Compound & Case & Method & Remark & Result \\
\hline
InGaZnO$_4$ (amorphous, low density, 4.75 g/cm³) & metal with a share of the trapped electrons at an O vacancy holding one H (charge -1; with two electrons trapped on metals) & HSE06 ΔSCF on r²SCAN geometries & not checked against measurements; a learned potential made the glass; most sites may ionize in a larger cell; some sites aren't minima in HSE06; some sites include a lasting rearrangement of the glass; most sites are probably less stable than at charge +1 & scatter (1σ) of the core-level In 3d binding-energy shift (over 30 sites where that is In) 0.46 eV \\
amorphous In-Ga-Zn oxide (In:Ga:Zn = 1:2:1) & nearest metal to an H on metal at an O vacancy holding one H (charge -1; with two electrons trapped on metals) & LAK ΔSCF on r²SCAN geometries & not checked against measurements; a learned potential made the glass; some sites may ionize in a larger cell; most sites are probably less stable than at charge +1 & scatter (1σ) of the core-level In 3d binding-energy shift (over 4 sites where that is In) 0.10 eV \\
non-crystalline In-Ga oxide of metal composition In:Ga = 2:1 & metal atom (of those within 4 Å) whose 1s level changes most at an O vacancy (charge +2) & LAK ΔSCF on r²SCAN geometries & not checked against measurements; a learned potential made the glass; some sites include a lasting rearrangement of the glass & scatter (1σ) of the core-level In 3d binding-energy shift (over 21 sites where that is In) 0.35 eV \\
non-crystalline In-Zn oxide of metal composition In:Zn = 5:1 & metal with a share of the trapped electrons at interstitial H (charge -1; with two electrons trapped on metals) & LAK ΔSCF on r²SCAN geometries & not checked against measurements; a learned potential made the glass; most sites may ionize in a larger cell; some sites aren't minima in HSE06; most sites include a lasting rearrangement of the glass; most sites are probably less stable than at charge +1 & scatter (1σ) of the core-level In 3d binding-energy shift (over 44 sites where that is In) 0.22 eV \\